| formula | symmetry | system | theory | result |
|---|---|---|---|---|
| LuPd2Si2 (001) surface | I4/mmm, No. 139 | outermost layer half a plane of Si, subsurface Lu and, on the other side, outermost layer half a plane of Si, subsurface 2 Pd | r²SCAN | mean surface energy 1.65 J/m²; mean tensile surface stress averaged over directions 1.4 N/m |
| OS3Zn4 (110) surface | P-43m, No. 215 | outermost layer Zn, subsurface 2 S and, on the other side, outermost layer Zn2OS, subsurface Zn | r²SCAN | mean surface energy 0.49 J/m²; filled surface states above valence top 0.11 eV; mean tensile surface stress averaged over directions 0.1 N/m |
| ScZr6In | P4/mmm | (101) surface, ending in ScZr over 2 Zr and, on the other side, ending in 2 Zr over ZrIn | r²SCAN | mean surface energy 1.81 J/m²; mean tensile surface stress averaged over directions 1.7 N/m |
| O9YZr4 (10-1) surface | P1, No. 1 | outermost layer half a plane of O, subsurface 2 O and Zr and, on the other side, outermost layer half a plane of O, subsurface 4 O | r²SCAN | mean surface energy 0.86 J/m²; mean tensile surface stress averaged over directions 1.9 N/m |
| LaMgZn2 (100) surface | Fm-3m, No. 225 | outermost layer LaMg, subsurface 2 Zn and, on the other side, outermost layer 2 Zn, subsurface LaMg | r²SCAN | mean surface energy 1.15 J/m²; mean tensile surface stress averaged over directions 0.9 N/m |
| Mg5Rh6Y (010) surface | Cmmm, No. 65 | outermost layer YMgRh2, subsurface Mg2Rh2 and, on the other side, outermost layer Mg2Rh2, subsurface Mg2Rh2 | r²SCAN | mean surface energy 1.62 J/m²; mean tensile surface stress averaged over directions 1.8 N/m |
| Ni2O6SbSc (11-20) surface | R3, No. 146 | outermost layer O, subsurface 2 O and, on the other side, outermost layer O, subsurface O, O and Ni2ScSb | r2SCAN+U | mean surface energy 1.78 J/m²; filled surface states above valence top 0.92 eV; empty surface states below conduction bottom 1.09 eV; mean tensile surface stress averaged over directions 0.9 N/m |
| As2CdEu2 (001) surface | Cmc2_1, No. 36 | outermost layer Eu, subsurface Eu and As and, on the other side, outermost layer Cd, subsurface As | r2SCAN+rVV10 | mean surface energy 0.83 J/m²; mean tensile surface stress averaged over directions 0.1 N/m |